{"formula": "In5GaAlN7", "sg": "R3m", "xc": "GGA-PBEsol", "calculated band gap [eV]": 0.61}
{"formula": "monoclinic AgCd2AlSe4", "sg": "Cm", "case": "+1.5% axial strain in the [100] direction", "xc": "HSE", "calculated smallest direct gap [eV]": 1.185, "energy relative to the unstrained cell [meV/atom]": 0.949, "uniaxial stress, positive in tension [GPa]": 0.722}
{"formula": "orthorhombic Sr4Pd8Bi3Sb", "sg": "Fmm2", "xc": "HSEsol", "volume [Å³/atom]": 23.7}
{"formula": "CaYSe2", "sg": "Imma", "xc": "GGA-PBEsol", "volume [Å³/atom]": 23.8}
{"formula": "trigonal LaInGeN2O2", "sg": "P3m1", "xc": "GGA-PBEsol", "volume [Å³/atom]": 16.0}
{"formula": "hexagonal ordered La3In0.5Ga0.5", "sg": "P-6m2", "xc": "r²SCAN", "lattice constant a [Å]": 7.261, "lattice constant c [Å]": 5.505, "density [g/cm³]": 6.726, "mean distance to the nearest neighbour [Å]": 3.311, "shortest distance from Ga to its first shell of neighbours [Å]": 3.335, "longest distance from Ga to its first shell of neighbours [Å]": 3.634}
{"formula": "A15 Ti3Ir", "case": "+0.75% axial strain in the [110] direction", "observed": "unstrained Ti3Ir (A15, Pm-3n): band gap 0 eV (a metal, no gap)", "xc": "GGA-PBEsol", "calculated band gap [eV]": 0.00}
{"formula": "orthorhombic WMn2AlB4", "sg": "Pmmm", "xc": "r²SCAN", "net moment [μB/atom]": 0.45}
{"formula": "tetragonal Mg8Ag6AlSn", "sg": "I4/mmm", "xc": "PET-OMAD-S (machine-learned potential)", "remark": "doubtful: it relaxed to a cell whose proportions differ from the given one's by over 8%", "volume [Å³/atom]": 18.5}
{"formula": "TaIrSi", "sg": "Pnma", "xc": "GGA-PBEsol", "bulk modulus [GPa]": 278}
{"formula": "SrPbSi", "sg": "Pnma", "xc": "TASK", "density of states within about 0.4 eV of the Fermi level [states/eV per atom]": 0.451}
{"formula": "SiCl4", "sg": "I-43m", "xc": "PBEsol+D3(BJ)", "mean electron mass [m_e]": 0.78}